First-principles data

[optB86b-vdW] Ga4AlInN4SbP (Cm) (remark: doubtful: it includes the strain energy of another functional's geometry): mixing energy relative to Ga4Al2N4SbP and Ga4In2N4SbP in the Cm structure = 46.67 meV atom⁻¹